AM05 gives As substituting for Si (next to 1 Mo, 5 Si and 4 W) in W2MoSi6 [Immm] (1 in 18) (remark: doubtful: it includes the strain energy of another functional's geometry) a ΔE_sub of 1.3 eV.

r2SCAN0 gives a neutral O vacancy (site 3 of 3) in Na2Sb4O11 [R-3c] (34-atom cell) a calculated width of the largest electronic gap close to EF of 2.841 eV and a calculated E_gap (HOMO-LUMO) of 2.841 eV.